Calculated properties

Q: What does hybrid DFT (HSE06) give for the tetragonal MgSnBi2 (110) surface in I-42d (14.2 Å thick film)?
A: The calculated smallest direct gap is 0.675 eV.

Task: estimate the DFT-PBEsol result for rhombohedral AgBr3 in R-3m (remark: doubtful: the gap is so narrow that the bands may be crossed or inverted).
Answer: calculated smallest direct gap 0.046 eV

Q: What does DFT-PBEsol give for the rhombohedral In2Ga2N3As (11-20) surface in R3m (7.1 Å thick film)?
A: The calculated smallest direct gap is 0.414 eV.

Task: estimate the r2SCAN+D3(BJ)+SOC result for CsAsH in C2/m.
Answer: calculated smallest direct gap 1.071 eV

Q: What does GW (G0W0 from r2SCAN) give for the orthorhombic Sr2SiO4 (010) surface in Fddd (5.1 Å thick film)?
A: The calculated smallest direct gap is 5.532 eV.

Task: estimate the HSEsol result for Cs2BeO2 in C2/m.
Answer: calculated smallest direct gap 3.730 eV

Q: What does BLYP give for the hexagonal Ca3InN3 (0001) surface in P63/m (12.5 Å thick film)?
A: The calculated smallest direct gap is 1.025 eV.

Task: estimate the HISS+SOC result for the (110) surface of Sr2SbBr in I41/amd (9.2 Å film).
Answer: calculated smallest direct gap 1.538 eV

Q: What does DFT-PBEsol give for the tetragonal Cd2OTe (110) surface in I-42d (4.1 Å thick film)?
A: The calculated smallest direct gap is 1.914 eV.

Task: estimate the PBEsol+D3(BJ) result for monoclinic ordered GaTe0.25S0.75 in Cm.
Answer: calculated smallest direct gap 1.150 eV

Task: estimate the hybrid DFT (HSE06) result for orthorhombic CuGeNO in Pmc21.
Answer: calculated smallest direct gap 2.736 eV

Task: estimate the EV93 result for the trigonal In2Ga2PSb3 (11-20) surface in P3m1 (8.7 Å thick film).
Answer: calculated smallest direct gap 1.306 eV

Task: estimate the DFT-PBEsol result for the (10-10) surface of CdZn2S2Se in P63mc (6.8 Å film).
Answer: calculated smallest direct gap 1.771 eV

Task: estimate the HISS result for the tetragonal ordered Ga0.8Al0.2Sb (100) surface in I-4 (4.8 Å thick film).
Answer: calculated smallest direct gap 0.445 eV
Measurements on Ga0.8Al0.2Sb (alloy, F-43m) find a band gap of 0.94 eV (300 K, cast ingot, p-type 8.6e17 to 2.8e18 cm-3, optical).

Task: estimate the HSE12 result for the monoclinic Cs2CaCd2S4 (010) surface in C2/m (8.4 Å thick film).
Answer: calculated smallest direct gap 2.701 eV

Task: estimate the hybrid DFT (HSE06) result for the hexagonal MgMoN2 (11-20) surface in P63/mmc (7.2 Å thick film).
Answer: calculated smallest direct gap 0.765 eV

Task: estimate the DFT-PBEsol result for a slab model of the (010) surface of ordered AlP0.6As0.4 (t_film ≈ 8 Å, surface ∥ parent {110}_cubic, outermost As → Sb).
Answer: calculated smallest direct gap 1.269 eV

Q: What does hybrid DFT (HSE06) give for a slab model of the (100) surface of CaBi2F8 (about 8 Å thick, orientation given in the ordered crystal's axes, with chlorine in place of the outermost fluorine)?
A: The calculated smallest direct gap is 1.726 eV.

Q: What does N12-SX give for a 2D sheet of monoclinic Al2Se5 in C2/m (2 monolayers)?
A: The calculated smallest direct gap is 2.496 eV.

Task: estimate the hybrid DFT (HSE06) result for the trigonal Pb5SnS4Se2 (10-10) surface in P-3m1 (10.9 Å thick film).
Answer: calculated smallest direct gap 1.215 eV

Task: estimate the BEEF-vdW result for the monoclinic Hg3SSe2 (010) surface in Cc (19.3 Å thick film) (remark: doubtful: the gap is so narrow that the bands may be crossed or inverted).
Answer: calculated smallest direct gap 0.120 eV

Task: estimate the HISS result for the (100) surface of MgBiS2Br in C2/m (18.9 Å film).
Answer: calculated smallest direct gap 2.351 eV

Q: What does hybrid DFT (HSE06) give for the (11-20) surface of B4PAsSb2 in R3m (8.7 Å film)?
A: The calculated smallest direct gap is 1.203 eV.

Task: estimate the HISS result for a 2D sheet of rhombohedral Bi2Te3 in R3m (3 monolayers).
Answer: calculated smallest direct gap 1.037 eV and hole effective mass mh* harmonically averaged over directions 1.300 m0
When bulk Bi2Te3 (R-3m) is measured, the smallest direct gap is 0.18 eV.